HSE06 on r2SCAN geometries gives an O atom (bonded to 1 Ga and 3 Zn; 3.55 Å from the defect) at an O vacancy holding two H (charge +2; as one H on metal and a hydroxyl; the missing O was bonded to 3 In and 1 Ga; nearest metals In at 2.1 Å, In at 2.2 Å, Ga at 2.3 Å, In at 2.4 Å and Ga at 3.4 Å) in amorphous InGaZnO4 (a-InGaZnO4) (remark: such values missed their lab check; a learned potential made the glass) a C_Q (e²qQ/h) of ¹⁷O of 4.15 MHz.